[rev-vdW-DF2//r2SCAN+rVV10] Si(111) with one H on each top Si atom, etch step (*Si)3SiF + HF(g) + NH3(g) → (*Si)2SiF2 + *SiH + NH3(g) (HF breaking the Si-Si back bond, with NH3 as the proton's relay), 1.15 nm² cell (remark: not checked against measurements): coadsorption energy of the two molecules before reaction (negative = bound) = -0.92 eV, ΔE (separated reactants → separated products) = -0.51 eV, reaction energy with products still adsorbed, relative to the separated reactants = -0.72 eV, energy of the desorbed gaseous product relative to its adsorbed state = 0.22 eV
[RPBE//r2SCAN+rVV10] amorphous SiO2 with 4.1 OH per nm², etch step (*O)2SiF2 + HF(g) + HF(g) → (*O)SiF3 + *OH + HF(g) (HF breaking the Si-O back bond, with a second HF as the proton's relay; once the site has reacted with 1 HF), at a site where one Si atom starts bonded to F at 1.57, F at 1.58, O at 1.59, O at 1.61 Å, 1.45 nm² cell (remark: not checked against measurements; one patch of a glass that a learned potential made; one site of one small amorphous model; the surface is metastable, as it has a lower form): coadsorption energy of the two molecules before reaction (negative = bound) = -0.68 eV, ΔE (separated reactants → separated products) = -0.48 eV, reaction energy with products still adsorbed, relative to the separated reactants = -0.73 eV, energy of the desorbed gaseous product relative to its adsorbed state = 0.25 eV
[r2SCAN+rVV10] NH2/NH-terminated β-Si3N4(0001) (6.0 NH2 nm⁻², 6.0 NH nm⁻²), reaction N-BCl2* + NH3 + NH3 → N-BCl(NH2)* + NH3·HCl (co-reactant's ligand exchange; following N-H* + BCl3 → N-BCl2* + HCl; the grafted B is bonded to one NH of the surface), 1.50 nm² cell (remark: not checked against measurements): coadsorption energy of the two molecules prior to reaction (negative when bound) = -1.39 eV, energy change from separated reactants to products still adsorbed on the surface = -1.55 eV
[HSE06-D3(BJ)//r2SCAN+rVV10] aminated monoclinic HfO2(001) surface carrying 3.8 μ-NH2 and 3.8 μ-OH groups per nm², etch step *Hf + *OH + HF(g) + H2O(g) → *Hf-F + H2O(g) + H2O(g) (HF turning OH into H2O, with H2O as the proton's relay), 1.06 nm² cell (remark: not checked against measurements; the surface is metastable, as it has a lower form): coadsorption energy of the two molecules before reaction (negative = bound) = -1.04 eV
[r2SCAN+rVV10] Si0.5Ge0.5(100) 2×1 with a single H bonded to each dimer atom, etch step (*Ge)(*GeH)(*Si)SiF + HF(g) + H2O(g) → (*Ge)(*Si)SiF2 + *GeH2 + H2O(g) (HF breaking the Si-Ge dimer bond, with H2O as the proton's relay), at a site where one Si atom starts bonded to F at 1.61, Si at 2.36, Ge at 2.39, Ge at 2.45 Å, 1.22 nm² cell (remark: not checked against measurements; one random arrangement of the alloy): coadsorption energy of the two molecules before reaction (negative = bound) = -0.90 eV, ΔE (separated reactants → separated products) = -1.53 eV, reaction energy with products still adsorbed, relative to the separated reactants = -1.75 eV, energy of the desorbed gaseous product relative to its adsorbed state = 0.22 eV